Computed values

Compound, Space group, System, Theory, Remark, Result
amorphous InGaZnO4, -, "Ga atom (bonded to 4 O; 2.47 Å from the defect) at an O vacancy holding two H (charge +2; as one H on metal and a hydroxyl; the missing O was bonded to 1 In, 1 Ga and 1 Zn; nearest metals Zn at 1.9 Å, Ga at 2.0 Å, In at 2.5 Å, Ga at 2.7 Å and Ga at 3.1 Å)", r²SCAN, such values missed their lab check; a learned potential made the glass, ⁷¹Ga QCC (C_Q) -12.4 MHz; EFG tensor asymmetry 0.80
dried a-SiO2 substrate with strained Si exposed at the surface and free OH at 1.4 groups/nm², -, "tetrakis(dimethylamido)hafnium adsorbed on a full inhibitor layer of butanethiol (bound by BuSH → C4H9S* + H*; 0.7 per nm²), supercell area of 1.45 nm²", rev-vdW-DF2//r²SCAN+rVV10, not checked against measurements; one patch of a glass that a learned potential made; the slab has a lower form, "adsorption energy of the intact molecule, negative when bound -1.82 eV"
CH3CH(a) → CH2CH(a) + H(a) on the Mo(111) facet, -, -, r²SCAN+rVV10//rev-vdW-DF2, the same calculation in rev-vdW-DF2 missed its lab check, E_a from the adsorbed reactant 0.18 eV
a free-standing (010) film of 6 cation layers cut from monoclinic (P21/c) Hf0.5Zr0.5O2, -, "Hf and Zr in alternate planes, bare", r²SCAN+rVV10, not checked against measurements, "cation layer 1–2 spacing (surface layer = 1, avg. of both sides) 2.396 Å; cation layer 2–3 spacing (surface layer = 1, avg. of both sides) 2.655 Å; cation layer 3–4 spacing (surface layer = 1, avg. of both sides) 2.585 Å"
amorphous In-Zn-O with In:Zn = 1:2, -, "In atom (bonded to 6 O; 2.78 Å from the defect) at interstitial H (charge -1; as a hydroxyl; nearest metals Zn at 2.4 Å, In at 2.4 Å, In at 2.8 Å, Zn at 3.0 Å and In at 3.0 Å)", HSE06 on r²SCAN geometries, "such values missed their lab check, which had only other elements; a learned potential made the glass; it may ionize in a larger cell; metals trap two of the electrons, and in HSE06 such forms are almost never as stable as charge +1", ¹¹⁵In nuclear quadrupole coupling constant (C_Q) -154 MHz
electron-attachment-induced fragmentation of vapor-phase OsOCl4 into OsCl4⁻ and neutral O, -, -, B2GP-PLYP-D3(BJ)//ωB97X-D3(BJ), not checked against measurements, 0 K thermochemical threshold energy 1.14 eV
Si3N4 in the amorphous state, -, "reaction Si-N + H2S → Si-SH + H-N of one molecule with one Si-N bond, at one 1.65 Å bond selected for low transition-state and product energies, attacked Si coordinated by 4 N, leaving N by 3 Si, Si–N–Si angles of 118° and 132° to the breaking bond", r²SCAN+rVV10, this method missed its lab check on reaction energies; a learned potential made the glass; the molecule splits at another bond first; the attacked bond doesn't fully break, "ΔG_r (T = 25 °C, p_i = 1 bar for every gas) 1.08 eV; ΔG_r (T = 400 °C, p_i = 1 bar for every gas) 1.77 eV; ΔG_r (T = 900 °C, p_i = 1 bar for every gas) 2.67 eV"
amorphous 1:3:6 indium-gallium-zinc oxide, -, "O atom (bonded to 1 In, 1 Ga and 2 Zn at 1.79 to 2.35 Å), defect-free quenched configuration #3", LAK on r²SCAN geometries, such values missed their lab check; a learned potential made the glass, ¹⁷O C_Q -3.07 MHz
a-Al2O3-coated a-InGaZnO4, -, In atom (bonded to 6 O at 2.06 to 2.33 Å; 3.5 Å from the defect's centre; 4.3 Å into the amorphous InGaZnO4 from the interface) at a Ga vacancy with added 2 H (charge +1; 2.0 Å into the amorphous InGaZnO4 from the interface) in a stack, PBEsol ΔSCF on HSE06 geometries, atoms' shifts narrowly missed their lab check; one small model of the interface; includes a wider rearrangement of the stack; a lower structure may be missing, "In 3d chemical shift from the average binding energy in the bulk-like region of the amorphous InGaZnO4 in the absence of the defect -0.06 eV; indium 3d chemical shift excluding final-state screening, referred to the average photoemission line inside the amorphous InGaZnO4 film without the defect -0.09 eV; final-state shift ΔE_FS(In 3d) vs. the mean line inside a-InGaZnO4 without the defect 0.03 eV"
bare monoclinic ZrO2(-111), -, "surface Zr atom (bonded to 7 O, and to O of the adsorbate; 1.5 Å below the adsorbate-free surface's top heavy atom) beside reacted H2O2 (split into HO2 (on Zr) and H (on O)), coverage 0.75 per nm²", PBEsol ΔSCF on r²SCAN+rVV10 geometries, "its lab check passed, but had no case like this; other products may be lower; less sure for a transition metal in a compound", E_B(Zr 3d5/2) − E_B(substrate Zr 3d5/2) 0.12 eV
pristine cobalt (0001) substrate, -, "C atom (in C3H9Si; bonded to 3 H and Si; one of 3 alike) of reacted SiHMe3 (split into C3H9Si (on Co) and H (on Co)), at a coverage of 1.19/nm²", r²SCAN ΔSCF on r²SCAN+rVV10 geometries, "its lab check passed, but had no case like this; other products may be lower", "C 1s binding energy (referenced to the Fermi level, calibrated to one measured line) 283.40 eV"
amorphous In-Ga-Zn oxide (In:Ga:Zn = 1:1:2), -, "Ga atom (bonded to 4 O; 3.72 Å from the defect) at an O vacancy holding one H (charge -1; as H on metal; the missing O was bonded to 1 In, 1 Ga and 2 Zn; nearest metals Zn at 1.9 Å, Zn at 1.9 Å, In at 2.5 Å, Ga at 2.9 Å and In at 3.4 Å)", r²SCAN, "not checked against measurements; a learned potential made the glass; it may ionize in a larger cell; metals trap two of the electrons, and in HSE06 such forms are almost never as stable as charge +1; includes a lasting rearrangement of the glass; without the cell's charged background, about 0.2 eV higher per unit of positive charge; with the core hole its sign may differ", "initial-state Ga 1s binding energy relative to the average for gallium in the defect-free film 0.00 eV; Ga 1s BE shift (initial state only, same atom, defective minus pristine) 0.09 eV"
cubic Ag, Fm-3m, pure shear stress on the (001) plane in the [100] direction, GGA-PBEsol, not checked against measurements, engineering shear strain at peak shear stress 10.5 %
interstitial B segregated to the Al3Sc(111)/WC-structured TaN(0001) interface with N termination of the TaN, -, "0.87 nm² of interface per solute atom, surface cell ratio 1:4, relative rotation 0°, residual TaN strain -1.6% / -1.6%", r²SCAN, "this method missed its lab check; an idealized interface, with no sites tried inside the TaN; the conductor would break within itself first; the fracture surfaces are metastable", "change in Griffith work of interfacial separation per solute atom (Rice-Wang, negative if embrittling), solute on the TaN fracture surface -3.60 eV; W_sep(segregated) − W_sep(clean) per unit area, solute on the TaN fracture surface -0.66 J/m^2"
the gas-phase reaction SeMe2 + H2O → SeMe(OH) + CH4, -, -, transition-state theory on r²SCAN-D4//PBE0-D3(BJ), not checked against measurements; the barrier from the reactants' complex may be much higher, "lg(k′/s⁻¹) at 200 °C and 100 Pa coreactant partial pressure, pseudo-first-order -32.2; lg(k′/s⁻¹) at 300 °C and 100 Pa coreactant partial pressure, pseudo-first-order -26.0; lg(k′/s⁻¹) at 400 °C and 100 Pa coreactant partial pressure, pseudo-first-order -21.6"
Au, Fm-3m, "jump of one solute Zr atom into a neighboring Au vacancy, 2.92 Å jump with fractional vector 0, 0.5, 0.5", PBEsol + a wind-force scattering model, the same calculation in r2SCAN missed its lab check; may depend on the cell's size, "K (= Z*_w·ρ, j ∥ jump direction, negative along the electron flow) -302 uOhm cm"
wurtzite AlN with 8.33% Ca and 8.33% Hf on the cation sublattice, -, "(0001) film, biaxial strain ε = -1%, one Al40Ca4Hf4N48 quasirandom cell, no domain walls", r²SCAN+rVV10, not checked against measurements, e33 piezoelectric coefficient 1.49 C m⁻²; e31 piezoelectric coefficient -0.69 C m⁻²; e15 piezoelectric coefficient -0.42 C m⁻²; effective e31 of a clamped film -1.26 C m⁻²
amorphous In-Zn-O with In:Zn = 1:3, -, "Zn atom (bonded to 4 O; 3.61 Å from the defect) at an O vacancy holding one H (charge -1; as H on metal; the missing O was bonded to 1 In and 3 Zn; nearest metals Zn at 1.9 Å, Zn at 2.0 Å, Zn at 2.1 Å, In at 2.1 Å and Zn at 3.0 Å)", r²SCAN, "such values missed their lab check; a learned potential made the glass; it may ionize in a larger cell; metals trap two of the electrons, and in HSE06 such forms are almost never as stable as charge +1; the sign means little, as η is near 1", ⁶⁷Zn quadrupole coupling C_Q (eQV_zz/h) 15.4 MHz; EFG tensor asymmetry 0.95
short-circuited Pt(001)/BaTiO3(001)/Pt(001) capacitor with a tetragonal P4mm film, -, "17 cation planes thick, ending in BaO, fcc Pt strained to fit the film, abrupt single-domain model", PBEsol on r²SCAN+rVV10 geometries, the same calculation in HSE06 missed its lab check, E_C − E_F at the interface that the polarisation points away from 0.47 eV; E_C − E_F at the interface that the polarisation points towards 0.87 eV; Schottky barrier for holes Φ_Bp (P away from the contact) 1.37 eV; p-type Schottky barrier with polarisation pointing towards the interface 0.96 eV
the gas-phase dissociation ZnCl2(NCMe)⁻ (in loosely held pieces) → ZnCl(NCMe) + Cl⁻, -, NCMe: acetonitrile, ωB97M-V//ωB97X-D3(BJ), not checked against measurements, dissociation energy D_0 2.02 eV
the gas-phase dissociation SiCpH3 → SiH3 + Cp, -, -, B2GP-PLYP-D3(BJ)//ωB97X-D3(BJ), not checked against measurements, ΔE_diss(0 K) 3.00 eV
reaction Si2H6* → 2 SiH3* on Si-terminated tetragonal MoSi2(112) precovered with 16.9 Si per nm², -, A = 1.24 nm², RPBE//rev-vdW-DF2, not checked against measurements; the surface itself rearranges; the layer rearranges into a lower form than its reference; the layer has a lower arrangement that the search missed, Δ_rE for separately adsorbed species -1.74 eV
otherwise H-covered Si(001)-2×1, -, "band of the symmetric C-H stretch of CH3 bonded to Ge (one mode per cell) at the reacting site after the step SiH3CH3(g) → SiH3* + CH3* (at the two atoms of one dimer (bare Ge and bare Ge)), 2.4 nm² cell", rev-vdW-DF2, the product may have lower forms, average length of the stretching bonds 1.100 Å
"SiF4/monolayer WSe2, freestanding", -, "adsorbed as the whole molecule, 0.66 per square nanometre", r²SCAN+rVV10, -, "E_def,surf 0.00 eV; adsorbate distortion energy 0.00 eV; interaction energy between the deformed adsorbate and the deformed surface -0.25 eV; nonlocal dispersion component of E_ads -0.17 eV; adsorption ΔZPE 0.01 eV; largest harmonic wavenumber of the adsorbed species 1017 cm-1"
corundum (Al2O3), -, "Ga incorporated on the Al sublattice (Ga_Al), orientationally averaged, 1×10²⁰ cm⁻³ defects in the -2 charge state, Ga displaced from the lattice site on relaxation, without phonon–carrier scattering", r²SCAN + T-matrix and Boltzmann transport, this method missed its lab check on dopants that give free carriers; the defect's scattering is probably a little low; may not be converged in the phonon mesh, suppression of the phonon thermal conductivity at 300 K 32 %; increase in inverse thermal conductivity at 300 K 12 m K/kW
amorphous Ga-Zn-O with Ga:Zn = 1:5, -, "O atom (bonded to 2 Ga and 1 Zn at 1.80 to 1.96 Å), defect-free quenched configuration #1", HSE06 on r²SCAN geometries, such values missed their lab check; a learned potential made the glass, ¹⁷O C_Q 5.59 MHz
wurtzite-structure AlN with 6.25% anion-site occupancy by oxygen and 2.08% charge-compensating metal-site vacancies, -, "(0001) epilayer, biaxial strain ε_∥ = -1%, cell contents Al47N45O3", r²SCAN, not checked against measurements, longitudinal acoustic velocity along c (open circuit) 11.20 km s⁻¹
clean TiN(100) with adsorbed SiH2Cl2, -, "coverage 0.86 per nm², reacted: split into SiH2Cl (on Ti) and Cl (on Ti), 1 Si-Cl bond opened", rev-vdW-DF2, the same calculation in r2SCAN+rVV10 missed its lab check; other products may be lower, reactive adsorption energy relative to the gas-phase molecule (negative = exothermic) -1.60 eV
the reaction H2* + Cl* → HCl* + H* on Ir(111), -, -, rev-vdW-DF2, not checked against measurements, Δ_rE for separately adsorbed species 0.22 eV
"HfO2(-111) (monoclinic phase, bare surface)", -, "etch step *Hf + *OH + HBr(g) → *Hf-Br + H2O(g) (HBr turning OH into H2O; once the site has reacted with 1 HBr), cell area 1.31 nm²", r²SCAN+rVV10, -, "hafnium-bromine distance in the transition-state geometry, for the bond that forms 3.01 Å; oxygen-hydrogen distance in the transition-state geometry, for the bond that forms 1.63 Å; Br-H separation at the saddle point (bond broken in the reaction) 1.50 Å; O-Hf distance at the transition state, a bond that the reaction breaks, shorter of two 2.19 Å; O–Hf distance at the saddle point, longer of two bonds broken by the reaction 2.25 Å; ω_imag at the TS, lower bound on its absolute value 118 cm-1"
solid Ca(C9H19N4)2 (C9H19N4 has SMILES CC(=CC(C)=NN(C)C)[N-]N(C)C), -, "P21/c phase, molecular solid, 4 formula units in each primitive cell", PBE0-D4//rev-vdW-DF2, the same calculation in rev-vdW-DF2 missed its lab check on differences between like compounds, "sublimation energy at 0 K without ZPE 121.4 kJ mol⁻¹; molar enthalpy of sublimation at T = 298 K, taken as the electronic sublimation energy minus 2RT 116.5 kJ mol⁻¹; dispersion component (D4) of the static energy of sublimation 143.6 kJ mol⁻¹"
Ca adatom on a free-standing 1H-WSe2 monolayer with a V_Se2 column vacancy (top and bottom Se of the same column missing), -, -, HSE06+rVV10 on r²SCAN+rVV10 geometries, the same calculation in r2SCAN+rVV10 missed its lab check, "E_bind at the most favourable binding site, free-atom reference, positive when bound 3.05 eV; saddle-point energy for passing through, measured from the free-atom limit 1.02 eV; most favourable site energy, adatom on the perfect sheet taken as zero -2.30 eV; energy relative to an adatom on the pristine sheet at the transition state for passing through 1.77 eV"